With DD-RSH-CAM, we obtain for Arᵢ in Al₃GaP₄ in P-43m (alloy with an ordered atomic arrangement) a dNN(Ar–Ga) at q = +2 of 2.50 Å and a dNN(Ar–Al) at q = 0 of 2.50 Å.